DFT results

Q: What does r2SCAN meta-GGA give for Y6FeSn2 (P-62m)?
A: The magnetization M is 0.12 Bohr magnetons per atom.

Task: estimate the r2SCAN meta-GGA result for SrMnAuP (No. 129).
Answer: per-atom electron population of the occupied Mn(3d) states 5.6, barycentre of the filled part of the Mn 3d band referenced to the Fermi energy -3.70 eV, per-atom electron population of the occupied Au(5d) states 9.8, barycentre of the filled part of the Au 5d band referenced to the Fermi energy -4.63 eV, per-atom electron population of the occupied P(3p) states 4.5 and barycentre of the filled part of the P 3p band referenced to the Fermi energy -3.92 eV

Q: What does r2SCAN+rVV10 give for C₁₆H₁₆N₆O₁₂ (No. 2)?
A: The electron effective mass m* is 3.70 m₀.

Task: estimate the r2SCAN meta-GGA result for Ba₂PtAu (No. 11).
Answer: absorption cross section per particle volume (C_abs/V) for a small sphere immersed in water, 400 to 700 nm 15 μm²/μm³ and absorption cross section per particle volume (C_abs/V) for a small sphere immersed in water, 700 to 1350 nm 11 μm²/μm³